| crystal | space group | method | average electron effective mass [mₑ] |
|---|---|---|---|
| EuIBr | Pnma | r2SCAN+rVV10 | 0.51 |
| C5H4AgF3N2O3S | C2/c | r2SCAN+rVV10 | 7.60 |
| Rb2HAsO4·6H2O | Cc | r2SCAN meta-GGA | 0.55 |
| Tl2YGaCl6 | R-3 | r2SCAN+rVV10 | 0.73 |
| La3Mg2TaO9 | P21/c | r2SCAN meta-GGA | 5.80 |
| NaEuMo2O8 | I-4 | r2SCAN meta-GGA | 42.00 |
| Ba3In2(PO4)4 | P21/c | r2SCAN meta-GGA | 0.53 |
| Al2(SeO3)3·6H2O | P-62c | r2SCAN+rVV10 | 9.40 |
| Na3Np2MoN6 | C2/m | r2SCAN meta-GGA | 0.48 |
| Er2GeCl2 | P-3m1 | r2SCAN+rVV10 | 0.29 |
| Na4P2S6 | C2/m | r2SCAN meta-GGA | 0.70 |
| half-Heusler TmNiSb | - | r2SCAN meta-GGA | 0.64 |